Calculated properties

Q: What does r2SCAN give for BaAgTiRuO$_{6}$ [No. 25]?
A: The magnetization M is 0.00 μB/atom.